Computed values

PET-OMat-S (machine-learned potential) predicts that tetragonal ordered Mg₀.₂Zn₀.₈Te in I-4 has a volume of 30.5 Å³ per atom.
DFT-r2SCAN predicts that CrSbF6 in R-3 (remark: doubtful: it relaxed to a cell whose proportions differ from the given one's by over 8%; without LO-TO splitting) has a highest phonon wavenumber at q = 0 (without LO–TO splitting) of 565 cm-1.